First-principles data

Formula & System & Theory & Remark & Result \\
\hline
the gas-phase oxidative addition Ni(CO)3 + SiH2Cl2 → NiH(SiHCl2)(CO)3 & - & collision-limit rate theory on ωB97M-V//ωB97X-D3(BJ) & this method missed its lab check on rates; no saddle was found, and the real rate may be far lower; may be far slower at low pressure; the bond is only partly broken in the product & log₁₀ of an upper limit to the reaction efficiency per collision at 100 °C in the high-pressure limit -1.3; log₁₀ of an upper limit to the reaction efficiency per collision at 200 °C in the high-pressure limit -2.0; log₁₀ of an upper limit to the reaction efficiency per collision at 300 °C in the high-pressure limit -2.5; log₁₀ of an upper limit to the reaction efficiency per collision at 400 °C in the high-pressure limit -2.8 \\
GaN (gallium nitride) & Ni_Ga center, charge 0, spin 3/2, about C3v symmetry, nucleus: Ni with 4 N at 1.94 to 1.95 Å, part of the defect and with the most spin & DD-PBE0 on HSE06 geometries & transition-metal guests' couplings missed their lab check; much of the isotropic part may be the PAW potential's error; the orbital term is left out, and may be large & ⁶¹Ni isotropic hyperfine coupling constant a_iso 56.9 MHz \\
Ge-substituted α-PbO2-type TiO2 (7 Ge_Ti per 8 f.u.) & one special quasirandom structure, stress-free & r²SCAN+rVV10 & this method missed its lab check; these methods wrongly put other TiO2 phases below rutile; the α-PbO2-type cell's phonons weren't tested & relative energy (rutile = 0) 65.8 meV per formula unit \\
Si(110) with hydrogen termination & reaction GaCH3(g) + H* → GaH(CH3)* (insertion in a surface bond) at a surface Si atom, 1.25 nm² supercell & r²SCAN+rVV10 & its k-points omit Γ, so the gap may be too wide & top of the slab's occupied states referenced to vacuum before the step -5.30 eV; E_LUMO of the slab vs. vacuum (before the step) -3.23 eV \\